First-principles data

Compound & Space group & System & Functional & Remark & Electron effective mass [m_e] \\
\hline
Bi2FeAlO6 & R-3 & - & GGA-PBE & doubtful & 2.85 \\
Hg2BrI & I4mm & ε_biax = +2% in the (110) plane & GGA-PBEsol & - & 0.28 \\